Computed values

Calculations on a surface O atom (bonded to Si, and to Si of the adsorbate; 0.4 Å below the adsorbate-free surface's top heavy atom) beside the adsorbed product of the step O-H* + Si2H6 → O-SiH3* + SiH4 on amorphous SiO2 with 4.1 OH per nm² (coverage 0.69 per nm²) with HSE06 ΔSCF on r²SCAN+rVV10 geometries (remark: its lab check passed, but had no case like this; one small patch, and a learned potential made the glass; the surface is metastable, as it has a lower form; the product may have lower forms) yield a binding energy E_b of the oxygen 1s level with respect to the vacuum level of the surface without adsorbates (calibrated to one measured line) of 538.03 eV and an O 1s CLS relative to the substrate component of -0.14 eV.